Calculated properties

DD-RSH-CAM predicts that Cuᵢ in zinc-blende ZnS (No. 216) has a distance from the Cu atom to its nearest neighbour, S (charge +1) of 2.35 Å.